DFT results

We ran a photovoltaic cell's simulation (drift-diffusion, with HSE06's gap and AMSET on r²SCAN's bands) on Be1 In4 Te9 Zn2 (C2) (light: sun, lifetime: 1, gap: HSE06, bands: semilocal) and found that its solar-to-electric conversion efficiency is 15.4 %, its Voc (solar illumination) is 0.73 V, its short-circuit current density Jsc normalized to solar irradiance is 274 mA/W and its fill factor (FF) under sunlight is 77 %. We ran a photovoltaic cell's simulation (drift-diffusion, with HSE06's gap and AMSET on r²SCAN's bands) on As1 Mg1 P1 Sn1 (I2_12_12_1) (light: sun, lifetime: 1, gap: HSE06, bands: semilocal) and found that its solar-to-electric conversion efficiency is 18.1 %, its Voc (solar illumination) is 1.02 V, its short-circuit current density Jsc normalized to solar irradiance is 216 mA/W and its fill factor (FF) under sunlight is 82 %.